Q: What does DD-PBE0 on HSE06 geometries give for Ir on Ti's site in tetragonal SrTiO3 (I4/mcm) (charge +1, spin 1, about C1 symmetry, nucleus: Ti with 6 O at 1.86 to 2.11 Å, 3.99 Å from the atom with the most spin, mean of 2 alike) (remark: not checked against measurements; some of the distortion may be the host's own)?
A: The nuclear quadrupole coupling constant C_Q of ⁴⁷Ti is 17.4 MHz.

Q: What does hybrid DFT (HSE06) give for Mn_Ti in rutile (titanium(IV) oxide) (charge +1, spin 2, about C1 symmetry, nucleus: Ti with 6 O at 1.91 to 2.07 Å, 2.92 Å from the atom with the most spin, mean of 2 alike) (remark: not checked against measurements; a lower, rearranged state exists)?
A: The nuclear quadrupole coupling constant C_Q of ⁴⁷Ti is -22.7 MHz and the η_EFG is 0.11.

Task: estimate the DD-PBE0 on HSE06 geometries result for Ti on Hf's site next to interstitial O in HfO2 (Pca21) (charge -1, spin 1/2, about C1 symmetry, nucleus: Ti with 7 O at 1.86 to 2.44 Å, part of the defect, 2.96 Å from the atom with the most spin) (remark: not checked against measurements; this charge is never the stable one; the electron may be partly the host's own).
Answer: nuclear quadrupole coupling constant C_Q of ⁴⁷Ti 39.7 MHz